Simulation summary

Within r2SCAN, Th diffusion along the Σ5(310)[001] STGB in fcc Ir (remark: this method missed its lab check) is found to have a relative energy of substitutional Th, referenced to the most stable Th state there of 0.00 eV, an E(Th_Ir + V_Ir pair) − E(most stable Th state there) of 0.63 eV and a Th interstitial(cy) energy relative to the Th ground-state configuration there of 1.21 eV.